Calculated properties

According to PBEsol, Sb randomly substituted for Al in RuAl [Pm$\bar{3}$m] (25.0 per 100 lattice sites, or 50% of the Al sites) has an electronic density of states at the Fermi energy, N(E$_{F}$) of 0.17 states/(eV atom).
According to PBEsol + non-self-consistent spin-orbit coupling on rescaled r2SCAN geometries, a free-standing 1.12 nm thick (110) film of W [Im-3m] (5 atomic layers, with 7 Cl atoms/nm² adsorbed in an ordered layer on the top face) has a DOS(E$_{F}$) normalised by the number of atoms in the conductor of 0.593 states/(eV atom).